First-principles data

The V_Si–O complex in C2SiTi3 (space group P63/mmc, no. 194) was studied in r2SCAN+rVV10 on rescaled r2SCAN geometries (remark: not checked against measurements; the lowest interstitial has a host atom off its site, which may take a high barrier to reach), where its log₁₀(N_vac/N_host) for a trapped O fraction of 0.5 at T = 100 °C equals -18.5, its log₁₀(N_vac/N_host) for a trapped O fraction of 0.5 at T = 400 °C equals -10.3 and its log₁₀(N_vac/N_host) for a trapped O fraction of 0.5 at T = 800 °C equals -6.5.

Within r²SCAN, O trapped at a vacancy of N in MoN (space group Pnma) (remark: not checked against measurements; the lowest interstitial has a host atom off its site, which may take a high barrier to reach; in the undisturbed crystal it would dissolve less, bind to vacancies much more strongly and perhaps move faster) is found to have a log₁₀(N_vac/N_host) for a trapped O fraction of 0.5 at T = 100 °C of -59.5, a log₁₀(N_vac/N_host) for a trapped O fraction of 0.5 at T = 400 °C of -33.0 and a log₁₀(N_vac/N_host) for a trapped O fraction of 0.5 at T = 800 °C of -20.7.